Simulation summary

Within r2SCAN+rVV10, C8H4MnO4 (P2/c) is found to have a dE_g/dP of -107 meV/GPa, a calculated volumetric deformation potential of the energy gap of 2.01 eV, a calculated derivative of the smallest direct gap with respect to ln V of 1.94 eV, a normalized volume derivative of the magnetic moment, (V/M)(dM/dV) of 0.02 and a B of 18.8 GPa.
Within r2SCAN+U, Mo2La2O7 (I4_1/a) is found to have a dE_g/dP of -14.1 meV/GPa, a calculated volumetric deformation potential of the energy gap of 2.57 eV, a calculated derivative of the smallest direct gap with respect to ln V of 1.44 eV, a normalized volume derivative of the magnetic moment, (V/M)(dM/dV) of 0.18 and a B of 183 GPa.